DFT (r2SCAN) predicts that MgZn4Al (F-43m) has a reflectance (450 nm) of 85 %, a reflectance (550 nm) of 88 %, a reflectance (633 nm) of 88 % and a reflectance (650 nm) of 88 %. DFT (r2SCAN) predicts that monoclinic Ba2Pt6SnGe (C2/m) has a states at Fermi level with spin-orbit coupling of 0.28 per eV per atom.